## Ge6SiSn5 (space group P3m1, #156), +2% equibiaxial strain in (11-20)
GGA-PBEsol results
remark: doubtful
strain energy: 6.362 meV/atom

## HfTaTi2O8 (space group Pmmm), +0.5% biaxial strain in the (001) plane
CHGNet 0.3.0 (machine-learned potential) results
strain energy: 0.835 meV/atom
mean in-plane stress (negative in compression): 2.242 GPa

## LaYScAlO6 (space group R3), +2.4% biaxial strain in the (10-10) plane, other dimensions held
PET-MAD-S 1.6 (machine-learned potential) results
strain energy: 14.38 meV/atom
mean in-plane stress (negative in compression): 7.691 GPa

## rutile tin dioxide (space group P42/mnm, #136), -0.75% [100] uniaxial strain
PW91 results
strain energy: 0.279 meV/atom
uniaxial tensile stress (negative in compression): -0.830 GPa

## Hf4S3SeTe4, nanosheet, +1% in-plane biaxial strain
GGA-PBEsol results
strain energy: 1.744 meV/atom
mean normal membrane stress (tension positive): 0.767 N/m

## Co7Cu (space group C2/m, #12), -1% [001] uniaxial strain
MACE-MPA-0 (machine-learned potential) results
strain energy: 0.524 meV/atom
uniaxial tensile stress (negative in compression): -1.493 GPa

## AgAu3Pd2 (space group C2/m, #12), +1% equibiaxial strain in (001)
SevenNet-l3i5 (machine-learned potential) results
strain energy: 1.674 meV/atom
mean in-plane stress (negative in compression): 1.535 GPa

## CdO2Zn (space group Pmc21, #26), under biaxial strain of +2.25% in the (010) plane, other dimensions fixed
PET-OMat-S (machine-learned potential) results
strain energy: 9.956 meV/atom
mean in-plane stress (negative in compression): 4.678 GPa

## Pt2GeSi (space group P21/m), +0.5% biaxial strain in the (001) plane
CHGNet 0.3.0 (machine-learned potential) results
remark: doubtful: it relaxed to a cell whose proportions differ from the given one's by over 8%
strain energy: 0.352 meV/atom
mean in-plane stress (negative in compression): 0.724 GPa

## AlCl3 (space group C2/m), +0.75% biaxial strain in the (001) plane
PBE+D3(BJ) results
strain energy: 0.724 meV/atom
mean in-plane stress (negative in compression): 0.686 GPa

## rutile (titanium dioxide), +2% [100] uniaxial strain
GGA-PBEsol results
strain energy: 1.637 meV/atom
uniaxial tensile stress (negative in compression): 2.794 GPa

## Co6MoW (space group P-6m2, #187), [1-100], [0001] shear strain component = +5.4%
PET-OMat-S (machine-learned potential) results
strain energy: 12.26 meV/atom
τ_shear: 6.366 GPa